| Formula | Symmetry | System | Theory | Remark | Substitutional energy [eV] |
|---|---|---|---|---|---|
| tetragonal In5 Pd1 Zr1 | P4/mmm, tetragonal | point defect Ni(Pd), 1 in 4 | DFT-r2SCAN | - | 0.79 |
| trigonal Mo2 S3 Se3 W1 | P3m1, trigonal | vanadium-for-Mo substitution (next to 3 S and 3 Se), 1 in 8 | DFT (LDA) | doubtful: it includes the strain energy of another functional's geometry | 0.01 |
| A15 Ta3Au | Pm-3n | Nb substituting for Au, 1 in 8 | r2SCAN+SOC | - | -0.33 |
| trigonal Ge5 Si1 | P31m, trigonal | point defect Al(Si), 1 in 6 | DFT (LDA) | doubtful: it includes the strain energy of another functional's geometry | 0.10 |